DFT results

YCuAu4 [R3m] / r2SCAN meta-GGA / volume 18.2 Å³ per atom
NbNi6Cd [P4/mmm] / PET-OMat-S (machine-learned potential) / lowest zone-center optical phonon frequency (negative if imaginary) 108.9 cm⁻¹
Cu3AlNi2 [P3m1], on the lattice of Ru3AlNi2 / r2SCAN meta-GGA (remark: without LO-TO splitting) / top zone-centre optical mode 313 cm⁻¹
LaTiBiO6 [P312] / TASK (remark: doubtful) / harmonic average of the effective mass of holes over crystal directions 4.633 m_0
Ta4Pd3Pt3 [Cmmm] / rev-vdW-DF2 (remark: doubtful: it includes the strain energy of another functional's geometry) / formation enthalpy -0.49 eV atom⁻¹
Ba2AlAu [P3m1] / DFT-LDA (remark: doubtful: it includes the strain energy of another functional's geometry) / formation enthalpy -0.30 eV atom⁻¹
InAl3PSb3 [R3m], on the lattice of GaAl3PSb3 / DFT (PBEsol) / lowest zone-center optical phonon frequency (negative if imaginary) 36.12 cm⁻¹
Co7In [Fm-3m] / r2SCAN+rVV10 / density of states N(E) averaged over approximately E_F ± 0.2 eV 0.826 states/eV per atom / spin polarization near E_F -64.87 % / maximum atom-resolved spin moment 1.936 Bohr magnetons
ZnGa2SSe3 [P1] / DFT (PBEsol) / average high-frequency dielectric constant 7.574 / n_avg (long-wavelength limit, mean over directions) 2.752
SrO2 [Cmcm], at the lattice parameters of CaO2 / HSE06 hybrid DFT / calculated E_g (direct) 5.011 eV
Sc3H2FBr3I3 [Cm] / SevenNet-l3i5+D3(BJ) (machine-learned potential) / G_VRH 11.05 GPa / E_VRH 29.30 GPa / Γ-point frequency of the computational cell's topmost phonon branch 970.1 cm⁻¹ / alloy formation enthalpy from the R3m parent compounds ScHBrI and ScFBrI -23.38 meV/atom / Poisson's ratio ν_H in the Hill approximation 0.326
KInS [Pnma] / PET-OMAD-S (machine-learned potential) / volume 27.0 Å³ per atom
RbTlCu2I4 [I222] / HSE06 hybrid DFT / Γ-point frequency of the computational cell's topmost phonon branch 260.6 cm⁻¹
TlScF6 [R-3], 15 GPa / HISS / volume 11.9 Å³ per atom
Ag2BiAsO6 [C2], +2.4% uniaxial strain along [100] / r2SCAN+SOC / volume 13.8 Å³ per atom
SrCuSeF [P4/nmm], uniaxially strained by +2% along [110] / AM05 / lowest zone-center optical phonon frequency (negative if imaginary) 37.41 cm⁻¹
KSbTe2 [R-3m] / HSE06 hybrid DFT / effective mass of electrons 0.16 m_0
BaAgGa3 [I-4m2] / AM05 / volume 22.1 Å³ per atom
Ba3Sc2Cu2O5S2 [I4/mmm] / r2SCAN meta-GGA / lowest zone-center optical phonon frequency (negative if imaginary) 43.62 cm⁻¹ / average high-frequency dielectric constant 5.350 / n_avg (long-wavelength limit, mean over directions) 2.313 / optical birefringence (extraordinary minus ordinary) -0.108
Zr3Sn2S5Se5 [P3m1] / HSE06+D3(BJ) / effective mass of electrons 0.45 m_0
Al4N2PAs [I-42m] / DFT (PBEsol) / formation enthalpy -0.66 eV atom⁻¹
Sc2CoAg [P4/mmm] / r2SCAN+SOC (remark: doubtful) / net magnetic moment μ 0.17 Bohr magnetons per atom
Mg2ZrTi3O10 [Cm] / SevenNet-0+D3(BJ) (machine-learned potential) / G_VRH 59.45 GPa / E_VRH 158.2 GPa / Γ-point frequency of the computational cell's topmost phonon branch 749.5 cm⁻¹ / alloy formation enthalpy from the Cmcm parent compounds MgTi2O5 and MgZr2O5 17.91 meV/atom / Poisson's ratio ν_H in the Hill approximation 0.330 / polycrystalline P-wave velocity 7.831 km/s
In5P4As [I-4] / DFT (PBEsol) / lowest zone-center optical phonon frequency (negative if imaginary) 66.81 cm⁻¹ / average κ_L at 300 K 38.26 W m⁻¹ K⁻¹ / phonon thermal conductivity κ_ph in the plane normal to c at 300 K 38.47 W m⁻¹ K⁻¹ / lattice thermal conductivity κ_L along c at 300 K 37.83 W m⁻¹ K⁻¹ / average lattice thermal conductivity of the isotopically pure crystal at 300 K 38.44 W m⁻¹ K⁻¹